Calculated properties

reaction CoCp(CO)2(g) + 2 SiH2I2(g) → CoSi2(s) + 5/2 C2H2(g) + 2 CO(g) + 4 HI(g)
functional: r2SCAN+rVV10//rev-vdW-DF2
remark: this method missed its lab check, putting depositions too far uphill
ΔE_el for the reaction: 8.38 eV
Gibbs free energy of reaction at 200 °C and 1 bar partial pressure of each gas: 4.19 eV
Gibbs free energy of reaction at 300 °C and 1 bar partial pressure of each gas: 3.42 eV
Gibbs free energy of reaction at 400 °C and 1 bar partial pressure of each gas: 2.65 eV